Q: What does DFT (r2SCAN) give for AlGaInSb₃ in P1?
A: The hole mass (harmonic mean over directions) is 0.124 m_e and the energy of mixing from In2GaSb3 and Al2GaSb3 in the Cc structure is 1.801 meV/atom.

Q: What does r2SCAN+rVV10 give for Sb4Se3Te3 in Cm (remark: doubtful: it includes the strain energy of another functional's geometry)?
A: The energy of formation is -0.2 eV/atom.

Q: What does PBE0@PBE give for ordered AlSe₀.₅S₀.₅ in R3m?
A: The computed smallest direct gap is 3.939 eV.

Task: estimate the DFT (LDA) result for a (110)-oriented chalcopyrite cadmium germanium arsenide surface (8.4-Å-thick slab).
Answer: ionization energy 5.2 eV

Q: What does DFT (PBE) give for a (11-20)-oriented C₂NbSi surface in R3m (6.4-Å-thick slab)?
A: The electron affinity is 4.0 eV.

As measured, BaSe (Fm-3m) has a smallest direct gap of 3.66 eV (NaCl type, single crystal, 2 K, direct gap at X point).
Q: What does WC give for rock-salt BaSe in Fm-3m?
A: The computed smallest direct gap is 2.118 eV.

Task: estimate the DFT (r2SCAN) result for neutral V_Cs (12-fold site) in Cl₃Cs₂F₃Tl₂ in R3m (30 atoms per supercell, pure elements as reference) (remark: doubtful: it includes the strain energy of another functional's geometry).
Answer: defect formation energy 5.7 eV

Q: What does r2SCAN+D4 give for a (001)-oriented pyrite copper disulfide surface (11.6-Å-thick slab) (remark: doubtful: it includes the strain energy of another functional's geometry)?
A: The surface energy is 0.5 J/m2.